Computed values

Zr₂HfC₃ (P3̄m1), (101̄0) surface, 5.7 Å thick layer | GGA-PBEsol | WF 3.8 eV
Co₅V₂Ta (I4/mmm), (100) surface, 3.6 Å thick layer | HSE | WF 4.3 eV
RuPt2 (I4/mmm), (001) surface, 17.5 Å film | optB88-vdW | WF 5.4 eV
NiCo₃ (Pmmn), (100) surface, 11.9 Å thick layer | r²SCAN | WF 4.9 eV
Ti5Ru4Pd (P4/mmm), (110) surface, 8.7 Å film | EV93 | WF 3.9 eV
Co₅Mo (P6̄2m), (101̄0) surface, 7.5 Å thick layer | GGA-PBEsol | WF 4.7 eV
RhCa₂ (Fm3̄m), (111) surface, 7.9 Å thick layer | HSEsol | WF 2.6 eV
NiTa (P4/nmm), (001) surface, 17.3 Å thick layer | HSE | WF 4.6 eV